Calculated properties

crystal, symmetry, case, functional, remark, result
AlN (aluminum nitride), -, "substitutional magnesium on the aluminum site, net spin 1 μB at charge 0 and 0 μB at charge -1", HISS, such values missed their lab check, "reorganization energy in charge state 0, from the optimized geometry of charge state -1 0.84 eV; HR factor, q = 0, starting at the q = -1 geometry 14; effective phonon energy ħΩ in charge state 0, along the 0/-1 configuration coordinate 55 meV; reorganization energy in charge state -1, from the optimized geometry of charge state 0 1.02 eV; HR factor, q = -1, starting at the q = 0 geometry 14; effective phonon energy ħΩ in charge state -1, along the 0/-1 configuration coordinate 65 meV"
GaN (gallium nitride), -, "complex of substitutional lithium on the gallium site and substitutional aluminum on the gallium site, net spin 2 μB at charge 0 and 1 μB at charge -1", HISS, such values missed their lab check, "reorganization energy in charge state 0, from the optimized geometry of charge state -1 0.76 eV; HR factor, q = 0, starting at the q = -1 geometry 18; effective phonon energy ħΩ in charge state 0, along the 0/-1 configuration coordinate 37 meV; reorganization energy in charge state -1, from the optimized geometry of charge state 0 0.88 eV; HR factor, q = -1, starting at the q = 0 geometry 18; effective phonon energy ħΩ in charge state -1, along the 0/-1 configuration coordinate 44 meV"
MgO (magnesium oxide), -, "substitutional iron on the magnesium site, net spin 4 μB at charge 0 and 3 μB at charge -1", DD-r2SCAN, such values missed their lab check, "reorganization energy in charge state 0, from the optimized geometry of charge state -1 1.32 eV; HR factor, q = 0, starting at the q = -1 geometry 17; effective phonon energy ħΩ in charge state 0, along the 0/-1 configuration coordinate 72 meV; reorganization energy in charge state -1, from the optimized geometry of charge state 0 1.30 eV; HR factor, q = -1, starting at the q = 0 geometry 17; effective phonon energy ħΩ in charge state -1, along the 0/-1 configuration coordinate 71 meV"
bixbyite indium oxide, -, "complex of an indium vacancy and substitutional nitrogen on the oxygen site, on the In site with 6 O neighbours at a mean 2.19 Å, net spin 1 μB at charge +1 and 2 μB at charge 0, in a metastable form at charge +1", DD-r2SCAN, one charge is never the lowest (negative U); from an extrapolated curve; such values missed their lab check, "reorganization energy in charge state 0, from the optimized geometry of charge state +1 1.70 eV; HR factor, q = 0, starting at the q = +1 geometry 57"
rutile TiO2, P42/mnm, "Pt on Ti's site, net spin 0 μB at charge 0 and 1 μB at charge -1", DD-r2SCAN, depends on the cell's size; from an extrapolated curve; such values missed their lab check, "reorganization energy in charge state -1, from the optimized geometry of charge state 0 0.55 eV; HR factor, q = -1, starting at the q = 0 geometry 13"
3C-silicon carbide, #216, "substitutional manganese on the silicon site, net spin 3 μB at charge 0 and 4 μB at charge -1", DD-r2SCAN, such values missed their lab check, "reorganization energy in charge state 0, from the optimized geometry of charge state -1 0.32 eV; HR factor, q = 0, starting at the q = -1 geometry 4.5; effective phonon energy ħΩ in charge state 0, along the 0/-1 configuration coordinate 62 meV; reorganization energy in charge state -1, from the optimized geometry of charge state 0 0.35 eV; HR factor, q = -1, starting at the q = 0 geometry 4.7; effective phonon energy ħΩ in charge state -1, along the 0/-1 configuration coordinate 67 meV"
Si (silicon), -, "complex of a substitutional arsenic atom and a substitutional arsenic atom, net spin 0 μB at charge +2 and 1 μB at charge +1", HISS, the pair isn't bound at some charges; such values missed their lab check, "reorganization energy in charge state +2, from the optimized geometry of charge state +1 0.30 eV; HR factor, q = +2, starting at the q = +1 geometry 11; effective phonon energy ħΩ in charge state +2, along the +2/+1 configuration coordinate 27 meV; reorganization energy in charge state +1, from the optimized geometry of charge state +2 0.22 eV; HR factor, q = +1, starting at the q = +2 geometry 11; effective phonon energy ħΩ in charge state +1, along the +2/+1 configuration coordinate 21 meV"
beta-silicon nitride, #176, "complex of substitutional titanium on the silicon site and substitutional carbon on the silicon site, net spin 0 μB at charge 0 and 1 μB at charge -1, in a metastable form at charge 0", HISS, such values missed their lab check, "reorganization energy in charge state 0, from the optimized geometry of charge state -1 0.77 eV; HR factor, q = 0, starting at the q = -1 geometry 9.3; effective phonon energy ħΩ in charge state 0, along the 0/-1 configuration coordinate 73 meV; reorganization energy in charge state -1, from the optimized geometry of charge state 0 0.79 eV; HR factor, q = -1, starting at the q = 0 geometry 9.7; effective phonon energy ħΩ in charge state -1, along the 0/-1 configuration coordinate 72 meV"